Calculated properties

Formula  Space group  System  Functional  Remark  Result
BP  F$\bar{4}$3m  in tension along [110], other stresses relaxed  r2SCAN meta-GGA  not checked against measurements; in r2SCAN an instability sets in before the peak  ε$_{eng}$ at peak tensile stress 27.5 %
amorphous phase of ZnSnO$_3$  -  reaction Sn-O + NH3 → Sn-NH2 + H-O of one molecule with one Sn-O bond, lowest found in a search over such bonds  r²SCAN+rVV10  barely checked against measurements; a learned potential made the glass; probably about 0.2 eV too low, to judge by coupled cluster on molecules; the search is unsure in glasses with a metal; the attacked bond doesn't fully break; includes a lasting rearrangement of the glass; a higher saddle may lie on the way  relative TS energy ΔE$_{TS}$ (w.r.t. the gas-phase reactant and guest-free glass) 1.01 eV
clean Pt(111)  -  ordered monolayer of the thiol C7H8S (R-SH → RS* + ½ H2, R = benzyl)  BEEF-vdW on rev-vdW-DF2 geometries  this kind of calculation missed its lab check  SAM packing density with the lowest energy per adsorbate (3.75 vs 4.28 vs 5) 3.75 molecules/nm²
wurtzite Zn$_{0.67}$Mg$_{0.33}$O with cerium substituted on 4.17% of cation sites and a compensating cation-vacancy concentration of 4.17% of cation sites  -  stress-free, one quasi-random Zn28Mg16Ce2O48 cell, uniform polarization reversal through the layered hexagonal structure  r²SCAN+rVV10  -  average displacement of the anions with respect to the cations 1.031 Å; path-averaged Z* per anion -2.01 e
BP (F-43m) with Mg on 6.25% of the B sites (2.7×10²¹ cm⁻³)  -  periodic array of neutral dopants, at the undoped r2SCAN lattice, no spin-orbit coupling  r2SCAN meta-GGA  not checked against measurements  Fermi level depth below the valence band maximum (undoped host, rigid-band approximation, same hole concentration) 0.552 eV; density of states at the Fermi energy for a rigid-band model of the pristine host with equal hole density 7.8e+21 per eV per cm³
clean Rh(111)  -  C atom (bonded to H and 2 C, and to Rh of the surface; one of 3 alike) of intact adsorbed Pt(MeCp)Me3, coverage 1.01 per nm²  r²SCAN ΔSCF on r²SCAN+rVV10 geometries  not checked against measurements; partly dissociated, with a bond stretched by over 18%  core-level C 1s binding-energy shift (relative to C bonded to H, 2 C and Pt in gaseous Pt(MeCp)Me3, a mean over 3 such atoms, after adding the adsorbate-free surface's work function) -1.28 eV; initial-state part of the C 1s shift (relative to C bonded to H, 2 C and Pt in gaseous Pt(MeCp)Me3, a mean over 3 such atoms, after adding the adsorbate-free surface's work function) 1.16 eV; final-state (screening) part of the C 1s shift (relative to C bonded to H, 2 C and Pt in gaseous Pt(MeCp)Me3, a mean over 3 such atoms, after adding the adsorbate-free surface's work function) -2.44 eV
surface reaction cyclo[C(CH$_2$CH$_3$)(SiH$_2$)CHCHCHCH](ads) → EtCp(ads) + SiH$_2$(ads) on CoSi$_2$(110) with mixed Co/Si termination  -  -  harmonic transition-state theory on r²SCAN+rVV10//rev-vdW-DF2  the same calculation in rev-vdW-DF2 missed its lab check on barriers  log10 k$_{fwd}$ (s⁻¹) at 200 °C 5.5; log10 k$_{fwd}$ (s⁻¹) at 300 °C 7.1; log10 k$_{fwd}$ (s⁻¹) at 400 °C 8.2; common logarithm of the rate constant of the back reaction in s⁻¹ per site, at 300 °C and unit coverages 3.8
reaction NiCp(NO)(g) + 2 SiH3N(CH3)2(g) → NiSi2(s) + 2 CH3NCH2(g) + 3/2 C2H2(g) + HCN(g) + CO(g) + 9/2 H2(g)  -  -  rev-vdW-DF2  this method missed its lab check, putting depositions too far uphill  reaction energy (electronic) 5.06 eV; reaction free energy ΔG(T = 200 °C, p$_i$ = 1 bar for each gas) -0.32 eV; reaction free energy ΔG(T = 300 °C, p$_i$ = 1 bar for each gas) -1.27 eV; reaction free energy ΔG(T = 400 °C, p$_i$ = 1 bar for each gas) -2.24 eV
zinc blende GaN co-doped with 16.7% Be and 16.7% Si on the cation sites  -  stress-free, one quasi-random Ga32Be8Si8N48 cell  HSE06 on r²SCAN+rVV10 geometries  this method missed its lab check  computed bandgap (counting any defect levels) 3.83 eV
amorphous In-Ga-Zn oxide (In:Ga:Zn = 5:1:6)  -  O atom (neighbours Zn at 1.90 Å (which has 3 O), Zn at 1.95 Å (4 O), Zn at 1.98 Å (4 O), Zn at 2.09 Å (4 O); 2.61 Å from the defect) at an O vacancy (charge +2; the missing O was bonded to 2 In and 2 Zn; nearest metals Zn at 2.1 Å, In at 2.2 Å, In at 2.6 Å, Zn at 2.8 Å and Zn at 3.1 Å)  r²SCAN with a full core hole  such values missed their lab check; a learned potential made the glass  defect-induced shift of the same atom's O K-edge onset -0.09 eV; shift in the center of gravity of the O K-edge absorption relative to the same atom without the defect -0.09 eV
amorphous phase of TiO$_2$  -  reaction Ti-O + H2S → Ti-SH + H-O of one molecule with one Ti-O bond, at one 1.96 Å bond picked as typical, with the attacked Ti bonded to 6 O, and the leaving O to 3 Ti at angles of 99° and 102° to the bond  r²SCAN on r²SCAN+rVV10 geometries  barely checked against measurements; a learned potential made the glass; other bonds change too; probably about 0.2 eV too low, to judge by coupled cluster on molecules; the search is unsure in glasses with a metal; the attacked bond doesn't fully break  relative TS energy ΔE$_{TS}$ (w.r.t. the gas-phase reactant and guest-free glass) 3.74 eV; reaction barrier measured from the molecule's most stable state beside the bond 0.79 eV
amorphous Ga-Zn mixed oxide with a molar Ga-to-Zn ratio of 1:2  -  O atom (bonded to 1 Ga and 2 Zn; to 1 Ga and 3 Zn without the defect; 2.17 Å from the defect) at an O vacancy (charge +2; the missing O was bonded to 1 Ga and 3 Zn; nearest metals Ga at 2.1 Å, Zn at 2.4 Å, Zn at 2.4 Å, Zn at 2.6 Å and Zn at 3.3 Å)  r2SCAN meta-GGA  not checked against measurements; a learned potential made the glass; includes a lasting rearrangement of the glass; without the cell's charged background, about 0.2 eV higher per unit of positive charge; with the core hole its sign may differ  O 1s BE shift (initial state only) vs. mean O BE of the defect-free film 0.18 eV; initial-state chemical shift of the O 1s XPS binding energy from the same atom's defect-free value 0.00 eV
a shorted capacitor of wurtzite Al0.67Sc0.33N (0001) between Ru-ended RuAl(001) electrodes  -  8 cation planes thick, ordered alloy with zigzag chains of the rarer cation, CsCl-type RuAl strained to fit the film, abrupt single-domain model, polarized from bottom to top, with one N moved from the film's outermost layer into the electrode at the bottom interface, one per 83 Å², neutral cell, planes counted from the interface that the polarization points away from  r²SCAN+rVV10  not checked against measurements; the electrode is strained by up to 5.5%  DOS(E$_F$) of cation plane 7 0.0076 per eV per cation; DOS(E$_F$) of cation plane 8 0.034 per eV per cation
IrSi  Pnma  solute Ni atoms, rich limits set by the pure elements or spontaneous vacancies, ignoring other compounds  optB86b-vdW on r²SCAN geometries  not checked against measurements  equilibrium interstitial diffusion activation energy Q in the Ir-rich limit, measured from its lowest-energy site 2.57 eV; equilibrium interstitial diffusion activation energy Q in the Si-rich limit, measured from its lowest-energy site 3.86 eV
a-Si$_3$N$_4$ with NH$_2$ and NH surface densities of 4.3 and 4.3 nm⁻²  -  band of the bend of NH bonded to two Si (mixed with the rock of CH3 bonded to N; antisymmetric Si-N stretch of NH bonded to two Si; one mode per cell) at the reacting site after the step N-H* + Hf(NMe2)4 → N-Hf(NMe2)3* + HNMe2, 1.2 nm² cell  r²SCAN+rVV10  not checked against measurements; one small patch, and a learned potential made the glass; the product may have lower forms  per-cell infrared absorption intensity for light polarized normal to the surface 14 km/mol
NiCp2 adsorbed on Si(111), with one H on each top Si atom  -  coverage 0.87 per nm², intact  ωB97M-V//r²SCAN+rVV10  not checked against measurements  E$_{ads}$ (negative for stable adsorption) -0.45 eV
an extra Rh atom in borophosphosilicate glass with three B and two P to 14 Si  -  charge 0, mean over cells  DD-PBE0 on r²SCAN geometries  not checked against measurements; the glass is a bond-switching model  ΔE‡ for 10 Å migration from the lowest-energy site 1.35 eV
ordered Hf$_{0.5}$Zr$_{0.5}$O$_2$  Pc  complex of interstitial O and a W-on-Hf substitution (O$_{i}$–W$_{Hf}$), polar orthorhombic phase, Hf and Zr in alternate (001) planes, charge -2, spin 1, about C1 symmetry, nucleus: Zr with 8 O at 2.06 to 2.87 Å, 3.51 Å from the atom with the most spin  HSE06 hybrid DFT  not checked against measurements  ⁹¹Zr nuclear quadrupole coupling constant (NQCC) -17.9 MHz; asymmetry parameter of the electric-field-gradient (EFG) tensor 0.64
monoclinic HfO$_2$  -  complex of a Ta-on-Hf substitution and a Lu-on-Hf substitution (Ta$_{Hf}$–Lu$_{Hf}$), charge +1, spin 1/2, about C1 symmetry, nucleus: Hf with 7 O at 2.03 to 2.29 Å, 2.14 Å from the atom with the most spin  r²SCAN on HSE06 geometries  -  local spin population from Voronoi analysis -0.014 electrons
transition state in the aqueous cleavage of the Si-O bond of SiH(CH3)2-OSiH3 (a cluster model of a silylated oxide or low-k film) by water  -  3 further explicit waters, in pure water, direct path with no adduct; at this point: Si-O forms, Si-O breaks and 4 H transfers  B3LYP-D4/C-PCM  -  Si–O(leaving group) distance 1.978 Å; abs(ν$_{imag}$) 341 cm^-1; incipient Si–O bond length 1.836 Å; entering group–reaction centre–leaving group angle 166 °
In-Ga-Zn oxide (amorphous, 2:3:1 metal atomic ratio)  -  O atom (bonded to 2 Ga at 1.80 to 1.81 Å), defect-free, quenched sample 5  r²SCAN with semicore states  such values missed their lab check; a learned potential made the glass  ¹⁷O quadrupole coupling C_Q (eQV_zz/h) -4.82 MHz
ferroelectric Pca2_1 HfO$_2$(001) film sandwiched between Re(0001) electrodes under short-circuit conditions  -  8 cation planes thick, hcp Re strained to fit the film, abrupt single-domain model, polarization counted from cubic fluorite  PBEsol on r²SCAN+rVV10 geometries  the same calculation in HSE06 missed its lab check; the electrode is strained by up to 5.3%  conduction-band offset from the electrode Fermi level (P away from the interface) 1.25 eV; electron injection barrier at the electrode to which the polarization points 2.51 eV; p-type Schottky barrier with polarisation pointing away from the interface 3.21 eV; Schottky barrier for holes Φ$_{Bp}$ (P toward the contact) 1.95 eV
In2O3 (Ia-3) with Si on 1.56% of the In sites (4.8×10²⁰ cm⁻³)  -  periodic array of neutral dopants, site beside 6 O, at the undoped r2SCAN lattice, site symmetry -3, no spin-orbit coupling  TASK on r²SCAN geometries  the same calculation in HSE06 missed its lab check; another form is close in energy, and other methods may prefer it  absorption-edge blueshift of the pristine host in the rigid-band approximation (RBA) at equivalent electron doping 0.768 eV; optical effective mass of the undoped host in the rigid-band approximation at the same electron concentration 0.345 m_0; unscreened plasmon energy of the undoped host at matched electron density in the rigid-band approximation (RBA) 1.38 eV
α-cristobalite SiO$_2$(101) terminated by 4.9 non-geminal single silanol groups per nm²  -  reaction O-Co(C5H5)* + H2 → O-CoH* + CpH (co-reactant's ligand exchange; following O-H* + CoCp2 → O-Co(C5H5)* + CpH; the grafted Co is bonded to one O and one OH of the surface), 1.63 nm² cell  r²SCAN+rVV10  the reference surface isn't in its lowest form  ZPE contribution to the surface reaction barrier E$_a$, referenced to the adsorbed reactant -0.05 eV
In-Ga-Zn oxide (amorphous, 1:4:1 metal atomic ratio)  -  O atom (bonded to 1 In and 2 Ga at 1.83 to 2.44 Å), defect-free, quenched sample 4  r²SCAN with semicore states  such values missed their lab check; a learned potential made the glass  ¹⁷O quadrupole coupling C_Q (eQV_zz/h) 5.88 MHz
the Σ5 (210)[001] symmetric tilt grain boundary in fcc Ir  -  pulled along its normal at 0 K with the lateral lattice held, 30-site bicrystal 3.9 Å across at its narrowest with boundaries 13 Å apart, 450 eV cutoff, strain counted from the clean bicrystal's length, tension positive  DFT (PBEsol)  not fully relaxed; a rearranged structure's, as it has already given way in part  normal stress σ$_n$ (ε = 21%) 15.4 GPa
t-Te  -  Ni interstitial defect (Ni$_{i}$)  HSE06 hybrid DFT  an unsure finite-size correction; a lower state may be missing; spin-orbit coupling matters here, and is left out; less sure for a partly filled d or f shell; this method missed its lab check  charge-state transition level (+1/0) under the CBM 0.11 eV
monoclinic Ga$_2$O$_3$  -  N-on-O substitution (N$_{O}$), charge 0, at a 3-fold site of O, Cs symmetry, atom: the defect's N, with 3 Ga as neighbours  PBEsol at r²SCAN's lattice  -  Einstein wavenumber ν̃_E in the stiffest direction with the remaining atoms held fixed 692 cm^-1
V_Si near the polar-face nitrided SiO$_2$–4H-SiC interface  -  3.2 Å into the 4H-SiC from interface 1, the Si face, (0001), of 4H-SiC against nitrided SiO2, at a site bonded to 4 C  r2SCAN meta-GGA  one site in one model; the defect moves or rebonds away from this site; its rebonding leaves an atom further out short of a bond; a broken-symmetry spin state; the same calculation in HSE06 missed its lab check  effective correlation energy U_eff at charge state +1 0.77 eV; effective correlation energy U_eff at charge state 0 -0.16 eV
W  Im$\bar{3}$m  chlorine atoms randomly occupying tungsten lattice sites, 3.0 per 100 lattice sites  DFT (PBEsol)  -  typical nearest-neighbour Cl–Cl separation 5.28 Å; typical nearest-neighbor distance from Cl to W 2.46 Å; typical nearest-neighbour W–W separation 2.70 Å
an S vacancy with added 2 H near the interface of amorphous HfO2 on monolayer MoS2  -  1.5 Å into the monolayer MoS2 from interface 1  HSE06+D3(BJ)  one site in one model; its depth differs with its charge; this method missed its lab check  95Mo isotropic hyperfine interaction at the main spin-bearing atom, charge state -1 59.9 MHz
initially clean Mo(110) with 4.8 Cl atoms added per nm²  -  recoil ejection of Mo from the surface, kick along the outward normal to the Mo atom, which has 10 Mo-Mo and 2 Mo-Cl bonds to the surface and lies 1.82 Å below the highest atom, 0.84 nm² cell at 0 K, one trajectory after a recoil of 9.989 eV  r²SCAN molecular dynamics  -  restoring force on Mo at 143.76 fs 0.89 eV/Å; restoring force on Mo at 192.88 fs 0.51 eV/Å; restoring force on Mo at 255.4 fs 0.27 eV/Å